First-principles data

[r2SCAN with semicore states] a-InGaZnO4 at a low density of 5.24 g/cm³, O atom (bonded to 2 In and 2 Zn at 1.92 to 2.17 Å), pristine structure from quench run 6 (remark: such values missed their lab check; a learned potential made the glass): quadrupole coupling C_Q of ¹⁷O = 3.31 MHz